Simulation summary

* SnGe2 (space group P3m1, trigonal), neutral tin vacancy (site 1 of 2), Sn-rich environment, 24 atoms per supercell: DFT-r2SCAN energy of formation 2.80 eV
* Mg2AsI (space group P3m1, trigonal), substitutional aluminum on the magnesium site (3-fold site), at a (0001) biaxial strain of -0.75% (ordered structure's axes), site fraction 1/18: vdW-DF-cx (remark: doubtful: it includes the strain energy of another functional's geometry) energy of substitution 1.04 eV
* BN (space group P-6m2), sheet, 2 layers: rev-vdW-DF2 hole effective mass (harmonic mean over directions) 1.325 m_0
* Tl2ZnGeSe4 (space group I-42m), (100) surface, 11.9 Å film: HSE06@PBE computed min. direct gap 1.103 eV
* KCaCO3F (space group P-6m2), Ba substituting for K, 1 in 4: DFT-PBEsol (remark: doubtful: it includes the strain energy of another functional's geometry) energy of substitution 0.72 eV
* Mg2STe (space group Cm), (010) surface, 10.8 Å film: DFT-PBE E_surf 0.32 J/m2
* Pd5Pt3Se8 (space group P1, triclinic): DFT-PBEsol alloy formation enthalpy from the P42/m parent compounds PdSe and PtSe -1.905 meV atom⁻¹
* CdCl2 (space group P-4m2, tetragonal), 2D form, 3-layer slab: DFT (LDA) hole effective mass (harmonic mean over directions) 0.974 m_0
* ordered InTe0.5S0.5, 2D form: DFT-r2SCAN avg. NN distance r_NN 2.636 Å, out-of-plane distance between the outermost atoms 5.892 Å, cell parameter a 4.118 Å, unit-cell parameter b 21.19 Å, average nearest-neighbor distance around S (CN = 3) 2.558 Å
* HfZr3Nb2N6 (space group P-6m2): MACE-MPA-0 (machine-learned potential) ΔE_f -1.53 eV per atom
* 2H-MoTe2, 2D form, 3-layer slab: DFT (LDA) computed band gap E_g 0.77 eV [experimental value: MoTe2 (P63/mmc): optical gap 1.1 eV (monolayer, direct)]
* WMo3N2 (space group Imm2): PET-MAD-S 1.6 (machine-learned potential) ΔE_f -0.29 eV per atom